Compound	Space group	Theory	Result
monoclinic ordered TiTe0.25S0.25Se1.5	Pm	rev-vdW-DF2	density of states within about 0.4 eV of the Fermi level 0.401 states/eV per atom
Al2SeSBr2	Pm	GW (G0W0 from HSE06)	theoretical band gap 4.70 eV